Simulation summary

Task: estimate the hybrid DFT (HSE06) result for a substitutional fluorine impurity (F_O) in amorphous In-Ga-Zn-O of composition In:Ga:Zn = 2:1:3 (on O site, pre-defect bond distances to Ga/Zn/Zn = 1.78/1.88/1.97 Å) (remark: a learned potential made the glass; not checked against measurements; one site in one model).
Answer: O vacancy filling energy relative to ½F2 (q = 0 empty, q = +1 filled, E_F at the CBM, negative if exothermic) -4.22 eV and O vacancy filling energy relative to ½F2 (q = +2 empty, q = +1 filled, E_F at the CBM, negative if exothermic) -4.52 eV

Q: What does HSE06 (relaxed in HSE06) give for the chlorine-on-oxygen substitutional defect in InGaZnO4 (amorphous, 270 K/ps cooling) (O site, first shell in the undefected cell: 2 Zn at 1.87, 1.98 Å + 2 In at 2.08, 2.22 Å) (remark: a learned potential made the glass; not checked against measurements; one site in one model; includes a lasting rearrangement of the glass)?
A: The O vacancy filling energy relative to ½Cl2 (q = 0 empty, q = +1 filled, E_F at the CBM, negative if exothermic) is -2.00 eV and the O vacancy filling energy relative to ½Cl2 (q = +2 empty, q = +1 filled, E_F at the CBM, negative if exothermic) is -2.75 eV.